| Formula | Space group | Case | Theory | Remark | Result |
|---|---|---|---|---|---|
| cubic InP | F4̄3m | In-on-P antisite (InP), charge +1, spin 3/2, about Td symmetry, nucleus: P with 4 In at 2.54 to 2.56 Å, 4.24 Å from the atom with the most spin, mean of 12 alike | DD-PBE0 on HSE06 geometries | - | net spin within the atom's Voronoi cell 0.065 electrons |
| amorphous Ga-Zn oxide (Ga:Zn = 1:1) | - | Ga atom (bonded to 4 O; 2.98 Å from the defect) at an O vacancy holding two H (charge +2; as one H on metal and a hydroxyl; the missing O was bonded to 2 Ga and 1 Zn; nearest metals Ga at 1.9 Å, Ga at 1.9 Å, Ga at 3.5 Å, Zn at 3.8 Å and Ga at 3.8 Å) | HSE06 on r²SCAN geometries | such values missed their lab check; a learned potential made the glass; includes a lasting rearrangement of the glass | ⁷¹Ga quadrupole coupling constant (C_Q) 13.8 MHz |
| V_Ga near the interface of Al₂O₃ on Ga-terminated GaAs(001) | - | interface 1, upper (001) surface of GaAs, cation-terminated, adjoining Al₂O₃: site 6.1 Å within GaAs, bonded to 4 As | HSE06 | one site in one model; the defect moves or rebonds away from this site; this method missed its lab check | A_iso(69Ga) of the atom with the highest spin population, q = 0 1937.5 MHz |
| planar-constrained hexagonal h-Al₀.₇₅Sc₀.₂₅N doped with Si on 6.25% of cation sites and charge-balanced by 2.08% cation vacancies | - | lattice-matched in plane to wurtzite (0001), biaxially strained by +2%, one SQS supercell (Al₃₂Sc₁₂Si₃N₄₈) | r²SCAN+rVV10 | not checked against measurements | a-axis length 3.277 Å; cell length c 4.392 Å |